With ωB97M-V//ωB97X-D3(BJ), we obtain for gaseous LaCl2(NHMe) (name: dichloro(methylamido)lanthanum) a La 6s character of the excess-electron orbital in the relaxed anion of 45 %, a La 5d character of the excess-electron orbital in the relaxed anion of 33 %, a proportion of the added electron's orbital lying outside the occupied shells of the free atoms at the optimized anion geometry of 20 % and an RMS radius of the excess-electron orbital in the relaxed anion of 2.6 angstrom.